With DFT-r2SCAN, we obtain for crystalline W3Zr on amorphous ZrO2 (remark: a learned potential made the glass) a vacuum work function of the electrode cleaved from the insulator of 3.940 eV and an unrelaxed W$_{ad}$ of 3.268 J m-2.

With DFT-r2SCAN, we obtain for crystalline MoTc on amorphous Al2O3 with 2 O/nm² between them (remark: a learned potential made the glass) a vacuum work function of the electrode cleaved from the insulator of 4.942 eV and an unrelaxed W$_{ad}$ of 2.474 J m-2.

Calculations on largely disordered Ba3Nb on amorphous Al2O3 with 4.5 O/nm² between them with DFT-r2SCAN (remark: a learned potential made the glass) yield a vacuum work function of the electrode cleaved from the insulator of 2.444 eV.

With DFT-r2SCAN, we obtain for crystalline TiAlC2 on amorphous ZrO2 with 4.5 O/nm² between them (remark: a learned potential made the glass) a vacuum work function of the electrode cleaved from the insulator of 5.289 eV.